Crystal & System & Method & Remark & Activation barrier from the separately adsorbed reactants [eV] \\
\hline
reaction Ir(acac)3* + O* → Ir(CH3C(O)CC(CH3)O)(acac)2* + OH* on Ir(111) precovered with 5.0 O per nm² & 1.61 nm² cell, acac: acetylacetonate & rev-vdW-DF2 & this method missed its lab check on clean surfaces' barriers; the barrier may be too high, as the path starts above the reactants' lowest state & 0.93 \\
the reaction CCHCHCHCCHC* + O* → CCHCCHCHCC* + OH* on Ru(10-11) & - & RPBE//rev-vdW-DF2 & - & 1.84 \\
reaction of Al(CH$_{3}$CH(CH$_{2}$)CH$_{3}$)2* with TiCl$_{4}$* to form Al(CH$_{3}$CH(CH$_{2}$)CH$_{3}$)2Cl* and TiCl$_{3}$* on Al-terminated Al$_{3}$Ti(110) & - & RPBE//rev-vdW-DF2 & further bonds break past the saddle & 0.83 \\
elementary step NH(ads) + O(ads) → OH(ads) + N(ads) on Cu(111) & - & r²SCAN+rVV10//rev-vdW-DF2 & the same calculation in rev-vdW-DF2 missed its lab check & 1.65 \\
reaction SiF* + H* → HF* + Si* on Si-terminated MnP-type RhSi(011) (axes b < a < c) & - & RPBE//rev-vdW-DF2 & - & 1.89 \\
the reaction Ni(iPr-amd)2* + H* → Ni(iPr-amd)* + HiPr-amd* on Ni-terminated δ-Ni2Si(100) (axes b < a < c) & HiPr-amd: N,N'-diisopropylacetamidine, iPr-amd: N,N'-diisopropylacetamidinate & rev-vdW-DF2 & this method missed its lab check; only an estimate, as no saddle converged & 1.33 \\
Co(CH$_{2}$CHCH$_{2}$)_ads + H_ads -> Co_ads + CH$_{3}$CHCH$_{2}$_ads on CoSi$_{2}$(111) (Si-terminated) & - & rev-vdW-DF2 & this method missed its lab check; the saddle is only one stage's, and another may be higher; DFT didn't follow the whole path & 1.26 \\
reaction NH$_{3}$* + I* → NH$_{2}$* + HI* on the Co/Si-terminated CoSi(100) surface & - & rev-vdW-DF2 & this method missed its lab check & 1.35 \\